DFT results

compound & case & functional & remark & shortest Cl_ads–Al_surf bond distance [Å] & shortest Al_ads–O_surf bond distance [Å] & maximum change in Al–Cl bond length upon adsorption [Å] \\
\hline
AlCl3 adsorbed on bare amorphous Al2O3 & coverage 0.90 per nm², intact & r²SCAN+rVV10 & partly dissociated, with a bond stretched by over 18%; one small patch, and a learned potential made the glass; a bond of the surface opens & 2.18 & 1.82 & 0.540 \\